Simulation summary

crystal, system, functional, remark, result
α-cristobalite SiO2(101) with a single-silanol density of 4.9 nm⁻², "band of the Hf-O stretch of OH bonded to two Hf (mixed with the skeletal bend at Hf bonded to three Cl and two O; one mode per cell) at the reacting site after the step Hf-O-H* + HfCl4 → Hf-O-HfCl3* + HCl (earlier: HfCl4 binds at O-H and loses Cl as HCl, then H2O replaces the grafted group's Cl with OH, releasing HCl (three times)), 1.6 nm² cell", rev-vdW-DF2, the product may have lower forms, mean bond length ⟨r⟩ of the stretching bonds 2.098 Å
bare ruthenium (0001) substrate, "band of the antisymmetric C-H stretch of CH3 bonded to three Ru (2 modes per cell) at the reacting site after the step SiMe3* → SiMe2* + Me* (earlier: SiMe3(NMe2) dissociates at its bond to NMe2), 1.0 nm² cell", PBEsol, the product may have lower forms, mean bond length ⟨r⟩ of the stretching bonds 1.133 Å
β-Si3N4(0001) with 6.0 NH2 and 6.0 NH per nm², "band of the N-H stretch of hydrogen-bonded NH bonded to two Si (one mode per cell) at the reacting site after the step N-H* + B2H6 → N-B2H5* + H2, 1.5 nm² cell", PBEsol, the product may have lower forms, mean bond length ⟨r⟩ of the stretching bonds 1.046 Å
hydroxylated (-111) face of monoclinic-phase HfO2 with singly coordinated OH at 2.3 nm⁻² and bridging OH at 2.3 nm⁻², "band of the Hf-O stretch of O bonded to two Hf (mixed with the antisymmetric Hf-O stretch of O bonded to four Hf; one mode per cell) at the reacting site after the step O-H* + Hf(OMe)4 → O-Hf(OMe)3* + MeOH, 1.3 nm² cell", rev-vdW-DF2, the product may have lower forms, mean bond length ⟨r⟩ of the stretching bonds 2.066 Å
pristine Si(001)(2×1), "band of the Si-H stretch of SiH bonded to three Si (one mode per cell) at the reacting site after the step SnH4(g) → SnH3* + H* (at neighbouring atoms of two dimers in one row (bare Si and bare Ge)), 2.4 nm² cell", r2SCAN+rVV10, the product may have lower forms, mean bond length ⟨r⟩ of the stretching bonds 1.490 Å; Cartesian force constant of the bonded pair projected onto the bond axis 16.3 eV/Å²
amorphous InGaZnO4 with 6.9 OH per nm², "band of the Si-Cl stretch of Cl bonded to Si (mixed with the Si-Si stretch of Si bonded to three Cl and Si; the higher in wavenumber of 2 such; one mode per cell) at the reacting site after the step O-H* + O-Si(SiCl3)Cl2* → (O)2Si(SiCl3)Cl* + HCl (earlier: Si2Cl6 binds at O-H and loses Cl as HCl; SiCl3 = trichlorosilyl), 1.2 nm² cell", PBEsol, "one small patch, and a learned potential made the glass; another conformer than in r2SCAN+rVV10; the product may have lower forms", mean bond length ⟨r⟩ of the stretching bonds 2.074 Å
"hydroxylated β-Ga2O3(010), with 5.8 terminal OH and 5.8 bridging OH per nm²", "band of the antisymmetric Ga-O stretch of OH bonded to two Ga (mixed with the Ga-O stretch of OH bonded to Ga; 8 modes per cell), 1.4 nm² cell", rev-vdW-DF2, -, mean bond length ⟨r⟩ of the stretching bonds 1.901 Å